Calculated properties

IrF$_{6}$_ads + AlH$_{2}$_ads → IrF$_{5}$_ads + AlH$_{2}$F_ads over Ir(111) by rev-vdW-DF2 (remark: a lower path, on which other bonds change too, may exist) => Ir-F distance in the transition state (breaking bond) 2.56 Å, F-Al distance in the transition state (forming bond) 3.35 Å, magnitude of the transition state's imaginary frequency (rigid slab) 116 cm-1, net Bader charge on the adsorbate in the transition state -0.28 e, zero-point correction to the forward barrier -0.02 eV